First-principles data

compound & symmetry & system & theory & density of states within about 0.4 eV of the Fermi energy [states/eV per atom] & spin polarisation in the vicinity of the Fermi level [%] & total magnetic moment per cell [μB] & max. atomic spin moment m$_s$ [μB] \\
\hline
Cu2Sb-type MnAlGe & P4/nmm & Zn$_{Ge}$ center, 1 in every 8 substituted & vdW-DF-cx & 0.410 & -7.13 & 16 & 2.068 \\